- yttrium copper oxide Y2Cu2O5 [C2/m]: hybrid DFT (HSE06) electronic contribution to the dielectric constant 4.68, index of refraction 2.16, birefringence 0.431, optical reflectivity at photon energies below Eg 0.135, electronic polarisability 14.4 Å³ per formula unit
- LiSi2B [P42/nmc]: DFT (r2SCAN) electronic contribution to the dielectric constant 14.6, ionic dielectric constant 3.84, index of refraction 3.82, birefringence 0.257, optical reflectivity at photon energies below Eg 0.343, electronic polarisability 10.0 Å³ per formula unit